{"formula": "gaseous GeH2Ph", "case": "name: dihydrido(phenyl)germanium", "xc": "binary-encounter-Bethe (BEB) theory on Hartree-Fock orbitals with an ωB97M-V threshold", "remark": "not checked against measurements", "maximum total ionisation cross section by electron impact [Å²]": 16.6, "energy of the electron-impact ionisation cross-section maximum [eV]": 69}
{"formula": "gaseous S(NH2)2", "case": "name: diamidosulfur", "xc": "binary-encounter-Bethe (BEB) theory on Hartree-Fock orbitals with an ωB97M-V threshold", "remark": "not checked against measurements", "maximum total ionisation cross section by electron impact [Å²]": 8.62, "energy of the electron-impact ionisation cross-section maximum [eV]": 73}
{"formula": "gaseous SiH3(OAc)", "case": "name: (acetato)silane", "xc": "binary-encounter-Bethe (BEB) theory on Hartree-Fock orbitals with an ωB97M-V threshold", "remark": "not checked against measurements", "maximum total ionisation cross section by electron impact [Å²]": 10.5, "energy of the electron-impact ionisation cross-section maximum [eV]": 84}
{"formula": "gaseous AlMe2(NHtBu)", "case": "name: (tert-butylamido)dimethylaluminium", "xc": "binary-encounter-Bethe (BEB) theory on Hartree-Fock orbitals with an ωB97M-V threshold", "remark": "not checked against measurements", "maximum total ionisation cross section by electron impact [Å²]": 21.8, "energy of the electron-impact ionisation cross-section maximum [eV]": 73}
{"formula": "gaseous ZnMe(Me-amd)", "case": "name: (N,N'-dimethylacetamidinato)(methyl)zinc", "xc": "binary-encounter-Bethe (BEB) theory on Hartree-Fock orbitals with an ωB97M-V threshold", "remark": "not checked against measurements", "maximum total ionisation cross section by electron impact [Å²]": 19.8, "energy of the electron-impact ionisation cross-section maximum [eV]": 79}
{"formula": "gaseous SnMe3(CH2SiMe3)", "case": "name: trimethyl(trimethylsilylmethyl)tin", "xc": "binary-encounter-Bethe (BEB) theory on Hartree-Fock orbitals with an ωB97M-V threshold", "remark": "not checked against measurements", "maximum total ionisation cross section by electron impact [Å²]": 27.4, "energy of the electron-impact ionisation cross-section maximum [eV]": 70}
{"formula": "gaseous GeMe(SiH3)", "case": "name: methyl(silyl)germanium", "xc": "binary-encounter-Bethe (BEB) theory on Hartree-Fock orbitals with an ωB97M-V threshold", "remark": "not checked against measurements", "maximum total ionisation cross section by electron impact [Å²]": 11.7, "energy of the electron-impact ionisation cross-section maximum [eV]": 58}
{"formula": "gaseous InMe(NEt2)", "case": "name: (diethylamido)(methyl)indium", "xc": "binary-encounter-Bethe (BEB) theory on Hartree-Fock orbitals with an ωB97M-V threshold", "remark": "not checked against measurements", "maximum total ionisation cross section by electron impact [Å²]": 20.3, "energy of the electron-impact ionisation cross-section maximum [eV]": 74}
{"formula": "gaseous Ir(C2H4)2", "case": "name: bis(ethylene)iridium", "xc": "binary-encounter-Bethe (BEB) theory on Hartree-Fock orbitals with an ωB97M-V threshold", "remark": "not checked against measurements; Hartree-Fock's electronic state may differ from DFT's", "maximum total ionisation cross section by electron impact [Å²]": 17.2, "energy of the electron-impact ionisation cross-section maximum [eV]": 72}
{"formula": "gaseous RuCpH", "case": "name: (cyclopentadienyl)hydridoruthenium", "xc": "binary-encounter-Bethe (BEB) theory on Hartree-Fock orbitals with an ωB97M-V threshold", "remark": "not checked against measurements; Hartree-Fock's electronic state may differ from DFT's", "maximum total ionisation cross section by electron impact [Å²]": 17.0, "energy of the electron-impact ionisation cross-section maximum [eV]": 74}
{"formula": "gaseous YOBr", "case": "name: bromooxoyttrium", "xc": "binary-encounter-Bethe (BEB) theory on Hartree-Fock orbitals with an ωB97M-V threshold", "remark": "not checked against measurements; Hartree-Fock's electronic state may differ from DFT's", "maximum total ionisation cross section by electron impact [Å²]": 10.5, "energy of the electron-impact ionisation cross-section maximum [eV]": 69}
{"formula": "gaseous SeEtCl", "case": "name: chloro(ethyl)selenium", "xc": "binary-encounter-Bethe (BEB) theory on Hartree-Fock orbitals with an ωB97M-V threshold", "remark": "not checked against measurements", "maximum total ionisation cross section by electron impact [Å²]": 12.7, "energy of the electron-impact ionisation cross-section maximum [eV]": 68}
{"formula": "gaseous CCl3Br", "case": "name: bromotrichloromethane", "xc": "binary-encounter-Bethe (BEB) theory on Hartree-Fock orbitals with an ωB97M-V threshold", "remark": "not checked against measurements", "maximum total ionisation cross section by electron impact [Å²]": 14.4, "energy of the electron-impact ionisation cross-section maximum [eV]": 70}
{"formula": "gaseous ZrCl4(thf)", "case": "name: tetrachloro(tetrahydrofuran)zirconium", "xc": "binary-encounter-Bethe (BEB) theory on Hartree-Fock orbitals with an ωB97M-V threshold", "remark": "not checked against measurements; Hartree-Fock's electronic state may differ from DFT's", "maximum total ionisation cross section by electron impact [Å²]": 26.2, "energy of the electron-impact ionisation cross-section maximum [eV]": 76}
{"formula": "gaseous Ru(allyl)(CO)2", "case": "name: (allyl)dicarbonylruthenium", "xc": "binary-encounter-Bethe (BEB) theory on Hartree-Fock orbitals with an ωB97M-V threshold", "remark": "not checked against measurements; Hartree-Fock's electronic state may differ from DFT's", "maximum total ionisation cross section by electron impact [Å²]": 17.6, "energy of the electron-impact ionisation cross-section maximum [eV]": 82}
{"formula": "gaseous NbO2Br", "case": "name: bromodioxoniobium", "xc": "binary-encounter-Bethe (BEB) theory on Hartree-Fock orbitals with an ωB97M-V threshold", "remark": "not checked against measurements; Hartree-Fock's electronic state may differ from DFT's", "maximum total ionisation cross section by electron impact [Å²]": 10.1, "energy of the electron-impact ionisation cross-section maximum [eV]": 80}
{"formula": "gaseous Al(O)Me", "case": "name: methyloxoaluminium", "xc": "binary-encounter-Bethe (BEB) theory on Hartree-Fock orbitals with an ωB97M-V threshold", "remark": "not checked against measurements", "maximum total ionisation cross section by electron impact [Å²]": 7.87, "energy of the electron-impact ionisation cross-section maximum [eV]": 72}
{"formula": "gaseous Ru(C2H4)(CO)4", "case": "name: tetracarbonyl(ethylene)ruthenium", "xc": "binary-encounter-Bethe (BEB) theory on Hartree-Fock orbitals with an ωB97M-V threshold", "remark": "not checked against measurements; Hartree-Fock's electronic state may differ from DFT's", "maximum total ionisation cross section by electron impact [Å²]": 19.8, "energy of the electron-impact ionisation cross-section maximum [eV]": 89}
{"formula": "gaseous Fe(CO)4(NH3)", "case": "name: amminetetracarbonyliron", "xc": "binary-encounter-Bethe (BEB) theory on Hartree-Fock orbitals with an ωB97M-V threshold", "remark": "not checked against measurements; its ionization threshold is unsure; Hartree-Fock's electronic state may differ from DFT's", "maximum total ionisation cross section by electron impact [Å²]": 16.6, "energy of the electron-impact ionisation cross-section maximum [eV]": 100}
{"formula": "gaseous NbO2F", "case": "name: fluorodioxoniobium", "xc": "binary-encounter-Bethe (BEB) theory on Hartree-Fock orbitals with an ωB97M-V threshold", "remark": "not checked against measurements; Hartree-Fock's electronic state may differ from DFT's", "maximum total ionisation cross section by electron impact [Å²]": 7.47, "energy of the electron-impact ionisation cross-section maximum [eV]": 101}
{"formula": "gaseous MoCp(NH2)", "case": "name: amido(cyclopentadienyl)molybdenum", "xc": "binary-encounter-Bethe (BEB) theory on Hartree-Fock orbitals with an ωB97M-V threshold", "remark": "not checked against measurements; Hartree-Fock's electronic state may differ from DFT's", "maximum total ionisation cross section by electron impact [Å²]": 19.4, "energy of the electron-impact ionisation cross-section maximum [eV]": 72}
{"formula": "gaseous Ge(CF3)", "case": "name: (trifluoromethyl)germanium", "xc": "binary-encounter-Bethe (BEB) theory on Hartree-Fock orbitals with an ωB97M-V threshold", "remark": "not checked against measurements", "maximum total ionisation cross section by electron impact [Å²]": 7.45, "energy of the electron-impact ionisation cross-section maximum [eV]": 92}
{"formula": "gaseous As(CF3)2", "case": "name: bis(trifluoromethyl)arsenic", "xc": "binary-encounter-Bethe (BEB) theory on Hartree-Fock orbitals with an ωB97M-V threshold", "remark": "not checked against measurements", "maximum total ionisation cross section by electron impact [Å²]": 11.0, "energy of the electron-impact ionisation cross-section maximum [eV]": 111}
{"formula": "gaseous GeF4(thf)", "case": "name: tetrafluoro(tetrahydrofuran)germanium", "xc": "binary-encounter-Bethe (BEB) theory on Hartree-Fock orbitals with an ωB97M-V threshold", "remark": "not checked against measurements", "maximum total ionisation cross section by electron impact [Å²]": 16.0, "energy of the electron-impact ionisation cross-section maximum [eV]": 99}